Calculated properties

TiNbMo5 (Fmm2, #42), uniaxial strain ε = +1% along [010] by PBEsol -> density of states N(E) averaged over approximately EF ± 0.2 eV 0.813 states/eV per atom, energy relative to the unstrained structure 1.134 meV/atom, uniaxial tensile stress (negative in compression) 2.445 GPa
C12H12N2S2 (P-1, #2), at p = 3 GPa by rVV10 -> computed smallest direct gap 2.247 eV
ordered RbTa0.5Nb0.5O3 (Imm2, #44) by TASK -> conduction-band effective mass 0.61 m0
YAu4Li2 (I4/mmm, #139), fixed YAu4Ag2 cell by r2SCAN -> average nearest-neighbor distance 2.822 Å, average distance from the Li site to its 10 nearest neighbors 2.848 Å
ScWCr (Imma) by MACE-MPA-0 (machine-learned potential) (remark: without LO-TO splitting) -> maximum zone-center phonon frequency (no LO-TO splitting) 186 cm⁻¹
Pt2Ni2CoRu3 (I4mm) by r2SCAN -> heat of formation 0.1 eV/atom
TaFe6Ga (P4/mmm, #123), uniaxial strain ε = +1.5% along [001] by PBEsol -> density of states N(E) averaged over approximately EF ± 0.2 eV 0.705 states/eV per atom, spin polarization ratio near the Fermi energy -46.68 %, largest local magnetic moment (spin contribution) 2.108 μB, energy relative to the unstrained structure 0.954 meV/atom, uniaxial tensile stress (negative in compression) 2.069 GPa
Cd3Be2Se4Te (R3m), +1% uniaxial strain along [0001] by r2SCAN -> mean atomic volume 25 Å³/atom
Y2STeH2 (P-3m1) by HSE06 (remark: doubtful: it includes the strain energy of another functional's geometry) -> heat of formation -1.5 eV/atom
ordered Ga0.875Al0.125Se0.625S0.375 (P3m1, #156), +2.25% biaxial (0001) strain at constant perpendicular cell length by rev-vdW-DF2 -> energy relative to the unstrained structure 7.712 meV/atom, mean in-plane stress σ∥ (positive = tensile) 2.457 GPa
Rb2GeBr3Cl2I (Cm, #8), Cm chemical order, 50% hetero-pairs by PBEsol -> computed bandgap energy 0.4 eV
Fe3Mn2Ni (C2/m, #12), at p = 9 GPa by PBEsol -> magnetic moment per atom 0.1 μB per atom
CaLa2GeO6 (R-3, #148) by HSE06 -> bulk modulus B0 127 GPa
SnSTe (Aem2, #39) by BEEF-vdW (remark: doubtful: it includes the strain energy of another functional's geometry) -> heat of formation -0.2 eV/atom
TiNi2Au (P4/mmm, #123) by PBEsol -> computed bandgap energy 0.0 eV
AgCd2GaO4 (Fmm2, #42) by PBEsol -> reflectance at 589 nm 14.80 %, refractive index at a wavelength of 589 nm 2.103, imaginary refractive index (589 nm) 0.495, refractive index at a wavelength of 193 nm 1.974, imaginary refractive index (193 nm) 0.784
Hf5S4Se6 (C2/m) by r2SCAN+D3(BJ) -> lattice parameter a 13.80 Å, b-axis lattice constant 3.695 Å, lattice constant c 14.13 Å, ρ_calc 6.895 g/cm³, average nearest-neighbor distance 2.580 Å, β angle of the conventional unit cell 92.41 °
C2H8IN (C2/m) by rVV10 -> conduction-band effective mass 0.80 m0
RbKSc2Sb2O (I4mm, #107) by vdW-DF-C09 -> computed bandgap energy 0.0 eV
MnFe2PtNi2 (Pmmm, #47) by PBEsol -> largest local magnetic moment (spin contribution) 3.084 μB
Ba4Zr3S10 (I4/mmm, #139), uniaxial strain ε = -3% along [110] by PBEsol -> mean atomic volume 25 Å³/atom
PbGeSi (P-3m1, #164) by MS2 (remark: doubtful: it includes the strain energy of another functional's geometry) -> heat of formation 0.2 eV/atom
PS (P-3m1, #164) by HSE06+D3(BJ) -> computed smallest direct gap 0.657 eV
AgGa2PSe2 (I-4m2, #119), -0.5% biaxial strain parallel to (001) by PBEsol -> computed bandgap energy 0.2 eV